Hf₃Te₂Se [C2/m] was studied in r²SCAN+D3(BJ) (remark: doubtful: two programs disagree under rev-vdW-DF2), where its lattice constant c equals 7.074 Å. Within r²SCAN, Rb₃TaCO₈ [Cm] is found to have a volume of 17.4 Å³/atom. In₅AlP₄Sb₂ [Pmm2] was studied in PBEsol0, where its calculated smallest direct gap equals 1.317 eV. Within HSE, Ca3SiO [Imma] (+2% uniaxial strain along [100]) is found to have a longest distance from Si to its first shell of neighbours of 3.556 Å and a mean transverse strain of -0.327 %.